Simulation summary

We ran WC on La2ScAlO6 (R-3) and found that its calculated band-gap energy is 4.3 eV.